Relaxed structures from a DFT study of an ordered monolayer of the amine C4H11N (R-NH2 → RNH2*, R = butyl) on bare TiC(100)

They can include metastable forms, forms that only their symmetry keeps from distorting, and reference structures, such as a clean host or a free molecule. Many lattices were held, and may come from another functional. Learned potentials proposed many of the starting structures, and made any amorphous part.

A slab (12 C, 11 H, 1 N and 8 Ti atoms), relaxed in rev-vdW-DF2 with the first 8 atoms held:
32
Lattice="-0.8474 4.2368 0 -4.2368 -0.8474 0 0 0 36" pbc="T T F"
Ti -2.118 -0.424 1
C 0 0 1
C -2.542 1.695 1
Ti -0.424 2.118 1
C -2.118 -0.424 3.16
Ti 0 0 3.16
Ti -2.542 1.695 3.16
C -0.424 2.118 3.16
C -2.543 1.695 5.304
Ti -0.426 2.117 5.304
Ti -2.966 3.812 5.304
C -0.849 4.236 5.317
Ti -5.083 3.388 7.366
C -2.118 -0.417 7.513
C -4.651 1.273 7.508
Ti -2.556 1.689 7.466
H -1.309 1.596 9.746
N -2.313 1.796 9.807
H -2.415 2.8 9.984
H -3.252 0.003 10.335
C -2.999 0.975 10.809
H -3.96 1.464 11.047
H -1.254 0.215 11.821
C -2.193 0.74 12.088
H -1.886 1.719 12.505
H -4.106 3.208 12.733
C -2.938 -0.057 13.157
H -3.868 0.477 13.426
H -2.035 3.38 14.194
C -2.112 -0.299 14.42
H -1.816 0.655 14.888
H -3.525 3.361 15.169

A slab (12 C, 11 H, 1 N and 8 Ti atoms), relaxed in rev-vdW-DF2 with the first 8 atoms held:
32
Lattice="-0.8474 4.2368 0 -4.2368 -0.8474 0 0 0 36" pbc="T T F"
Ti -2.118 -0.424 1
C 0 0 1
C -2.542 1.695 1
Ti -0.424 2.118 1
C -2.118 -0.424 3.16
Ti 0 0 3.16
Ti -2.542 1.695 3.16
C -0.424 2.118 3.16
Ti -2.119 -0.424 5.305
C -2.542 1.695 5.305
Ti -0.425 2.118 5.305
C -0.847 4.236 5.317
Ti -5.082 3.389 7.366
C -2.116 -0.417 7.515
C -4.651 1.271 7.507
Ti -2.551 1.69 7.467
H -1.34 1.524 9.766
N -2.337 1.753 9.823
H -2.421 2.748 10.04
H -3.42 0.007 10.153
C -3.08 0.886 10.74
H -3.991 1.425 11.057
H -1.359 -0.07 11.626
C -2.309 0.39 11.967
H -2.892 -0.431 12.425
H -1.393 2.248 12.599
C -2.002 1.436 13.037
H -2.947 1.906 13.363
H -0.331 0.374 13.963
C -1.281 0.853 14.253
H -1.897 0.087 14.752
H -1.05 1.633 14.996

A slab (12 C, 11 H, 1 N and 8 Ti atoms), relaxed in rev-vdW-DF2 with the first 8 atoms held:
32
Lattice="-0.8474 4.2368 0 -4.2368 -0.8474 0 0 0 36" pbc="T T F"
Ti -2.118 -0.424 1
C 0 0 1
C -2.542 1.695 1
Ti -0.424 2.118 1
C -2.118 -0.424 3.16
Ti 0 0 3.16
Ti -2.542 1.695 3.16
C -0.424 2.118 3.16
Ti -4.659 1.27 5.304
C -2.542 1.694 5.306
Ti -2.965 3.81 5.304
C -0.847 4.236 5.317
Ti -0.002 0.002 7.363
C -2.121 -0.42 7.507
Ti -2.528 1.681 7.471
C -0.432 2.117 7.511
H -3.768 2.152 9.66
N -2.778 1.92 9.813
H -2.289 2.804 9.986
H -3.223 0.083 10.681
C -2.647 0.991 10.937
H -1.586 0.683 11.017
H -4.18 1.935 12.112
C -3.14 1.58 12.26
H -2.542 2.483 12.492
H -3.691 -0.278 13.21
C -3.106 0.628 13.453
H -2.068 0.285 13.623
H -4.696 1.592 14.598
C -3.653 1.256 14.735
H -3.06 2.136 15.036
H -3.64 0.541 15.573

A slab (28 C, 22 H, 2 N and 20 Ti atoms), relaxed in rev-vdW-DF2 with the first 20 atoms held:
72
Lattice="0 11.0156 0 -4.2368 -0.8474 0 0 0 36" pbc="T T F"
Ti -2.118 -0.424 1
C 0 0 1
C -2.542 1.695 1
Ti -0.424 2.118 1
Ti -2.966 3.813 1
C -0.847 4.237 1
C -3.39 5.931 1
Ti -1.271 6.355 1
Ti -3.813 8.05 1
C -1.695 8.474 1
C -2.118 -0.424 3.16
Ti 0 0 3.16
Ti -2.542 1.695 3.16
C -0.424 2.118 3.16
C -2.966 3.813 3.16
Ti -0.847 4.237 3.16
Ti -3.39 5.931 3.16
C -1.271 6.355 3.16
C -3.813 8.05 3.16
Ti -1.695 8.474 3.16
C 0 0 5.318
C -2.543 1.696 5.31
Ti -0.426 2.12 5.308
Ti -2.963 3.802 5.296
C -0.848 4.234 5.315
C -3.39 5.933 5.313
Ti -1.272 6.366 5.295
Ti -3.812 8.047 5.308
C -1.694 8.473 5.311
Ti -2.118 10.591 5.303
Ti -4.236 -0.847 7.366
Ti -0.85 4.248 7.377
Ti -3.388 5.922 7.377
C -2.116 -0.417 7.522
Ti -2.555 1.687 7.475
C -0.416 2.122 7.516
C -2.968 3.834 7.52
C -1.267 6.343 7.512
C -3.812 8.051 7.514
Ti -1.696 8.464 7.475
N -2.405 1.827 9.805
H -1.381 1.768 9.812
N -1.635 8.62 9.818
H -1.44 9.625 9.782
H -2.663 2.804 9.972
H -4.025 6.823 9.999
H -3.303 -0.026 10.184
H -2.59 8.506 10.17
H -1.67 6.022 10.308
C -0.663 7.882 10.642
C -3.038 0.892 10.746
H -3.985 1.338 11.09
H -3.651 4.604 11.143
C -1.246 6.579 11.166
H -0.306 8.494 11.499
H -1.212 0.102 11.572
H -1.277 3.83 11.743
C -2.169 0.515 11.945
C -0.2 5.721 11.875
H -2.078 6.803 11.862
H -3.169 9.644 12.261
H -1.91 1.426 12.52
C -0.78 4.456 12.504
H -3.933 5.473 12.657
C -2.838 -0.505 12.866
H -4.233 3 12.985
H -3.756 -0.062 13.29
H -1.533 4.7 13.272
H -1.04 9.514 13.606
C -1.938 10.017 14
H -1.601 -0.163 14.635
H -2.469 9.3 14.646

A slab (28 C, 22 H, 2 N and 20 Ti atoms), relaxed in rev-vdW-DF2 with the first 20 atoms held:
72
Lattice="5.9315 3.3894 0 -3.3894 5.9315 0 0 0 36" pbc="T T F"
C 0 0 1
Ti -0.424 2.118 1
C 1.695 2.542 1
Ti 3.813 2.966 1
C -0.847 4.237 1
Ti 1.271 4.66 1
C 3.389 5.084 1
Ti -1.271 6.355 1
C 0.847 6.779 1
Ti 2.966 7.202 1
Ti 0 0 3.16
C -0.424 2.118 3.16
Ti 1.695 2.542 3.16
C 3.813 2.966 3.16
Ti -0.847 4.237 3.16
C 1.271 4.66 3.16
Ti 3.389 5.084 3.16
C -1.271 6.355 3.16
Ti 0.847 6.779 3.16
C 2.966 7.202 3.16
C -0.001 0.002 5.314
Ti -0.433 2.105 5.304
C 1.693 2.542 5.31
Ti 3.823 2.98 5.302
C -0.85 4.234 5.311
Ti 1.281 4.662 5.291
C 3.391 5.081 5.319
Ti -1.283 6.353 5.291
C 0.85 6.78 5.307
Ti 2.967 7.201 5.302
Ti 1.695 2.542 7.366
Ti -0.834 4.234 7.371
Ti 0.834 6.781 7.361
C -0.415 2.136 7.532
C 3.806 2.951 7.515
C 1.254 4.662 7.503
Ti 3.38 5.086 7.476
Ti -3.378 5.921 7.47
C -1.255 6.363 7.494
C 2.961 7.203 7.518
N 3.185 5.104 9.829
N -3.272 5.953 9.798
H 2.55 5.905 9.911
H 0.033 1.025 9.988
H -1.86 4.432 9.964
H 3.158 3.033 10.099
H 1.78 8.884 10.057
H 4.093 5.402 10.2
H 1.599 3.832 10.257
H -1.267 6.045 10.356
C 2.666 3.924 10.536
C -2.124 5.365 10.5
C -2.35 5.057 11.978
H -0.841 3.514 12.058
C 2.841 3.929 12.054
H 2.719 7.755 12.08
H 3.032 1.782 12.174
H 3.9 4.147 12.302
H 1.387 2.374 12.432
H 2.241 4.743 12.507
H -0.259 5.118 12.515
H -2.626 5.98 12.523
C -1.116 4.426 12.624
C 2.448 2.583 12.669
C -1.322 4.078 14.096
C 2.666 2.511 14.179
H 3.772 6.761 14.219
H 3.73 2.651 14.43
H -0.427 3.614 14.537
H 2.351 1.538 14.588
H 2.096 3.296 14.703
H -1.558 4.978 14.686

A slab (28 C, 22 H, 2 N and 20 Ti atoms), relaxed in rev-vdW-DF2 with the first 20 atoms held:
72
Lattice="0 11.0156 0 -4.2368 -0.8474 0 0 0 36" pbc="T T F"
Ti -2.118 -0.424 1
C 0 0 1
C -2.542 1.695 1
Ti -0.424 2.118 1
Ti -2.966 3.813 1
C -0.847 4.237 1
C -3.39 5.931 1
Ti -1.271 6.355 1
Ti -3.813 8.05 1
C -1.695 8.474 1
C -2.118 -0.424 3.16
Ti 0 0 3.16
Ti -2.542 1.695 3.16
C -0.424 2.118 3.16
C -2.966 3.813 3.16
Ti -0.847 4.237 3.16
Ti -3.39 5.931 3.16
C -1.271 6.355 3.16
C -3.813 8.05 3.16
Ti -1.695 8.474 3.16
C 0 -0.001 5.32
C -2.543 1.695 5.309
Ti -0.427 2.119 5.308
Ti -2.964 3.801 5.296
C -0.848 4.233 5.314
C -3.389 5.935 5.312
Ti -1.272 6.367 5.295
Ti -3.809 8.048 5.309
C -1.693 8.473 5.313
Ti -2.118 10.59 5.304
Ti 0 0 7.371
Ti -0.85 4.248 7.373
Ti -3.385 5.92 7.375
C -2.12 -0.418 7.523
Ti -2.558 1.686 7.474
C -0.42 2.12 7.515
C -2.971 3.833 7.513
C -1.269 6.341 7.51
C -3.812 8.049 7.521
Ti -1.674 8.468 7.478
H -1.378 1.676 9.811
N -2.385 1.864 9.793
N -1.908 8.553 9.826
H -2.317 9.493 9.789
H -2.512 2.875 9.901
H -2.681 7.887 9.91
H -3.845 6.117 10.073
H -3.461 0.148 10.338
C -3.114 1.093 10.807
H -1.03 6.27 10.82
H -0.21 9.231 10.832
C -0.959 8.423 10.937
C -0.272 7.063 10.956
H -4.024 1.654 11.08
H -2.343 4.508 11.412
H -1.359 0.262 11.728
H -1.457 8.584 11.918
C -2.285 0.775 12.05
H -3.776 3.797 12.194
C -3.723 5.975 12.245
C -3.034 4.611 12.267
H -2.97 6.775 12.376
H -1.964 1.721 12.526
H -3.365 9.996 12.575
C -3.015 -0.094 13.073
H -0.17 6.906 13.11
H -2.453 4.457 13.19
H -3.925 0.43 13.412
H -1.258 9.992 13.98
C -2.156 10.555 14.283
H -1.817 0.443 14.817
H -2.716 9.934 15

A slab (16 C, 11 H, 1 N and 12 Ti atoms), relaxed in rev-vdW-DF2 with the first 12 atoms held:
40
Lattice="-3.3894 5.9315 0 -4.2368 -0.8474 0 0 0 36" pbc="T T F"
Ti -2.118 -0.424 1
C 0 0 1
Ti -4.66 1.271 1
C -2.542 1.695 1
C -5.084 3.389 1
Ti -2.966 3.813 1
C -2.118 -0.424 3.16
Ti 0 0 3.16
C -4.66 1.271 3.16
Ti -2.542 1.695 3.16
Ti -5.084 3.389 3.16
C -2.966 3.813 3.16
C -4.238 -0.844 5.313
Ti -2.121 -0.411 5.291
Ti -4.661 1.271 5.306
C -2.543 1.695 5.312
C -5.084 3.387 5.312
Ti -2.964 3.801 5.29
Ti -5.086 3.398 7.371
Ti -3.386 5.923 7.37
C -4.661 1.268 7.514
Ti -2.548 1.702 7.481
C -2.966 3.823 7.503
C -5.503 5.49 7.515
H -1.891 0.736 9.834
N -2.456 1.592 9.82
H -5.35 2.335 9.962
H -3.383 1.34 10.176
H -3.486 4.011 10.211
C -1.853 2.679 10.614
H -5.836 4.557 10.982
C -2.888 3.688 11.085
H -0.557 0.286 11.518
H -1.307 2.288 11.495
C -6.469 4.056 11.738
H -3.577 3.201 11.801
C -7.479 5.05 12.302
H -5.788 3.727 12.544
H -3.594 0.018 12.704
H -3.84 5.45 13.113

A slab (16 C, 11 H, 1 N and 12 Ti atoms), relaxed in rev-vdW-DF2 with the first 12 atoms held:
40
Lattice="-3.3894 5.9315 0 -4.2368 -0.8474 0 0 0 36" pbc="T T F"
Ti -2.118 -0.424 1
C 0 0 1
Ti -4.66 1.271 1
C -2.542 1.695 1
C -5.084 3.389 1
Ti -2.966 3.813 1
C -2.118 -0.424 3.16
Ti 0 0 3.16
C -4.66 1.271 3.16
Ti -2.542 1.695 3.16
Ti -5.084 3.389 3.16
C -2.966 3.813 3.16
C -4.238 -0.844 5.314
Ti -2.121 -0.411 5.292
Ti -4.663 1.271 5.306
C -2.543 1.695 5.313
C -5.084 3.387 5.311
Ti -2.964 3.801 5.29
Ti -5.086 3.401 7.37
Ti -3.386 5.922 7.369
C -4.656 1.271 7.516
Ti -2.56 1.701 7.481
C -2.963 3.824 7.504
C -5.501 5.489 7.509
H -1.894 0.645 9.804
N -2.293 1.592 9.811
H -1.51 2.248 9.883
H -4.57 3.215 10.033
H -3.99 0.958 10.85
H -3.141 3.911 10.767
C -3.234 1.761 10.925
C -3.906 3.126 10.916
H -6.036 4.855 11.314
H -2.728 1.619 11.903
H -4.617 5.568 12.118
C -4.691 3.394 12.198
C -5.368 4.761 12.187
H -5.45 2.602 12.34
H -4.011 3.32 13.068
H -5.967 4.935 13.094

A slab (16 C, 11 H, 1 N and 12 Ti atoms), relaxed in rev-vdW-DF2 with the first 12 atoms held:
40
Lattice="-3.3894 5.9315 0 -4.2368 -0.8474 0 0 0 36" pbc="T T F"
Ti -2.118 -0.424 1
C 0 0 1
Ti -4.66 1.271 1
C -2.542 1.695 1
C -5.084 3.389 1
Ti -2.966 3.813 1
C -2.118 -0.424 3.16
Ti 0 0 3.16
C -4.66 1.271 3.16
Ti -2.542 1.695 3.16
Ti -5.084 3.389 3.16
C -2.966 3.813 3.16
C -4.238 -0.843 5.312
Ti -2.122 -0.411 5.291
Ti -4.663 1.271 5.306
C -2.541 1.695 5.314
C -5.084 3.386 5.311
Ti -2.964 3.8 5.289
Ti -5.087 3.399 7.371
Ti -3.387 5.921 7.364
C -4.647 1.273 7.515
Ti -2.56 1.704 7.486
C -2.966 3.821 7.498
C -5.502 5.487 7.508
N -2.23 1.507 9.828
H -1.232 1.747 9.76
H -2.286 0.483 9.872
H -3.261 4.069 10.131
H -5.881 3.078 10.814
H -3.92 1.869 11.019
C -2.848 2.139 11.005
C -2.705 3.655 10.993
H -0.272 0.3 11.461
H -2.412 1.741 11.946
H -6.257 5.272 12.134
C -3.178 4.284 12.302
C -7.303 4.959 12.286
H -4.227 3.987 12.494
H -2.589 3.875 13.145
H -4.265 -0.519 13.227
